Calculated properties

According to r2SCAN, an O atom (bonded to 3 In and 1 Zn; 2.98 Å from the defect) at interstitial H (charge +1; as a hydroxyl; nearest metals In at 2.7 Å, Zn at 2.8 Å, In at 2.8 Å, In at 3.1 Å and In at 3.1 Å) in a-InGaZnO4 (cooling rate 270 K/ps) (remark: not checked against measurements; a learned potential made the glass; includes a lasting rearrangement of the glass; without the cell's charged background, about 0.2 eV higher per unit of positive charge; with the core hole its sign may differ) has an initial-state oxygen 1s core-electron binding energy minus its mean value in the film without defects of 0.83 eV and an initial-state O 1s core-level binding energy shift relative to the same atom in the defect-free structure of 0.18 eV.
According to PBEsol, the band of the symmetric C-H stretch of CH3 bonded to N (4 modes per cell) at the reacting site after the step Si-H* + HfCp(NMe2)3 → Si-Hf(C5H5)(NMe2)2* + HNMe2 on Si(100)-(2×1), with one H on each dimer atom (1.2 nm² cell) (remark: not checked against measurements; the product may have lower forms; rough, from few k-points) has a per-cell infrared absorption intensity summed over x and y in the surface plane of 330 km/mol.
According to ωB97M-V/C-PCM//B3LYP-D4 with no outer waters, the substitution equilibrium [WO(O2)2(OH)2]²⁻ + H2O2 ⇄ [WO(O2)3]²⁻ + 2 H2O in aqueous medium (ligand, in any protonation state: peroxide) (remark: not checked against measurements, and ωB97M-V/SMD's mean absolute error on binding constants is 8.1 log units) has a log10 equilibrium constant (25 °C) of 5.2.
According to B2GP-PLYP-D3(BJ)//ωB97X-D3(BJ), gaseous WCl2(OH)⁺ (triplet, cation of: dichloro(hydroxo)tungsten) (remark: the singlet is spin-contaminated, so the true gap may differ much; a ground state's spin is unsure) has an electronic energy of the singlet state with respect to the triplet state of 0.06 eV.
At the TASK on r2SCAN+rVV10 geometries level, niobium-doped 2H-MoSe2 (P63/mmc) at a doping level of 5.0×10²⁰ atoms/cm³ (3.12% Mo-site substitution) (bulk layered compound, periodic impurities in the neutral charge state, lattice vectors from r2SCAN+rVV10 before doping, SOC off) (remark: the same calculation in HSE06 missed its lab check) shows a calculated change in Eg with doping (host-like valence edge to host-like conduction edge) of -0.036 eV.
At the r2SCAN level, oxygen vacancy near the interface of silicon (111) with SiO2 (1.0 Å deep in amorphous SiO2 measured from interface 2, site bonded to 2 Si atoms, Fermi level at the VBM of Si, O2 molecules as reservoir) (remark: one site in one model; not checked against measurements) shows a ΔHf (q = +1) of 7.34 eV and a ΔHf (q = 0) of 4.94 eV.
At the r2SCAN+rVV10//rev-vdW-DF2 level, the (211) surface of Mo3Si (trimolybdenum silicide) (space group Pm-3n) (outer planes as cut: Mo2/Mo2Si2/Mo2/Mo2 at depths of 0.0/0.5/1.0/2.0 Å) (remark: not checked against measurements) shows a WF of 4.3 eV.
At the r2SCAN+rVV10 level, a C atom (in a molecule with no bond to the surface; bonded to 3 H and C; 3.5 Å above the adsorbate-free surface's top heavy atom; one of 2 alike) of intact adsorbed (3-aminopropyl)triethoxysilane on amorphous SiO2 with 4.1 Si-CH3 per nm² (coverage 0.69 per nm²) (remark: one small patch, and a learned potential made the glass) shows a C–H bond length of 1.09 Å and a d(C–C) of 1.51 Å.
According to r2SCAN+rVV10, HBr on the bare GaN(10-10) surface (molecularly adsorbed at 1.01 per nm²) (remark: at best metastable, as a reacted form is lower in r2SCAN+rVV10) has a net charge of the adsorbed species by Bader partitioning of 0.05 e and a vacuum energy level shift on adsorption of -0.60 eV.
At the HSE06 level, La on Ge's site in diamond-cubic Ge (space group Fd-3m) shows a La–Ge nearest-neighbour bond length for charge +1 of 2.80 Å, a distance of the La atom from the lattice site, charge +1 of 1.30 Å, a La–Ge nearest-neighbour bond length for charge -1 of 2.84 Å and a distance of the La atom from the lattice site, charge -1 of 1.26 Å.
At the r2SCAN level, amorphous In-Ga-Sn-Zn oxide (In:Ga:Sn:Zn = 2:1:1:2) (remark: a learned potential made the glass; not checked against measurements) shows a fraction of In atoms with coordination number 4 of 2 %, a fraction of In atoms with coordination number 5 of 34 %, a fraction of In atoms with coordination number 6 of 58 % and a fraction of In atoms with coordination number 7 of 6 %.
At the optB88-vdW//rev-vdW-DF2 level, adsorbed BH2Cl on Mo(111) (remark: the same calculation in rev-vdW-DF2 missed its lab check on binding energies; some starts fell apart, so it may be short-lived) shows a harmonic free energy of adsorption at 10 Pa and 200 °C of -1.27 eV, a harmonic free energy of adsorption at 10 Pa and 300 °C of -1.01 eV and a harmonic free energy of adsorption at 10 Pa and 400 °C of -0.76 eV.
At the LC-ωPBE-D3(BJ)/SMD//B3LYP-D4 level, the aqueous cleavage of the Si-O bond of Si(OH)3-OB(OH)3⁻ (a cluster model of borosilicate glass) by acid hydrolysis with H3O⁺ (3 additional explicit water molecules, 1 M etchant, associative mechanism) (remark: this method missed its lab check) shows a relative Gibbs energy of the pre-reactive complex (25 °C, separated reactants as zero) of -14.7 kJ/mol, a free energy of the Si–O bond-forming transition state TS1 relative to the isolated reactants at 25 °C of 45.0 kJ/mol, a relative Gibbs energy of the intermediate adduct (25 °C, separated reactants taken as zero) of 37.0 kJ/mol, a free energy at 25 °C of the transition state TS2 for Si–O cleavage with 2-fold H transfer relative to the reactants at infinite separation of 46.3 kJ/mol and a ΔG(separated reactants → product complex) at 25 °C of -1.4 kJ/mol.
According to RPBE//rev-vdW-DF2, SiHCl2 adsorbed on Si-terminated PtSi(011) (axes b < a < c) precovered with 5.1 F per nm² (surface cell area 1.58 nm²) (remark: the same calculation in rev-vdW-DF2 missed its lab check on clean surfaces) has an energy of formation from HCl(g), SiH4(g) and H2(g) of -0.85 eV and a change in adsorption energy relative to the clean surface (positive = weaker binding) of 1.07 eV.
According to transition-state theory on optB88-vdW//r2SCAN+rVV10, the reaction O-H* + WCl5 → O-WCl4* + HCl at a full inhibitor layer of acetylacetone (enol) (bound by Hacac + OH* → C5H7O2* + H2O; 3.6 per nm²) on amorphous Al2O3 with 7.2 OH per 100 Å² of surface (lateral cell area 1.11 nm², under 10 Pa of gas) (remark: not checked against measurements; a surface atom is drawn up, over an unknown barrier; an unconfirmed saddle; one patch of a glass that a learned potential made; the slab has a lower form; with estimated vibrations) has an Ea(from adsorbed state, 400 °C) in the Arrhenius rate law of 1.51 eV, a log10 of the surface reaction rate constant relative to the adsorbed state, k in s⁻¹, T = 400 °C of 0.9, a log10 of the reverse rate constant in s⁻¹ at 400 °C of 4.3 and a log10 of the reactive sticking coefficient at 400 °C of -10.1.
At the r2SCAN+rVV10 level, single magnesium adatom on suspended monolayer MoSe2 (1H polytype) without defects (adsorbed state, 81-atom supercell of the sheet) shows a HOMO energy relative to the vacuum level on the atom's side of -4.44 eV and an E_LUMO − E_vac (atom side) of -3.91 eV.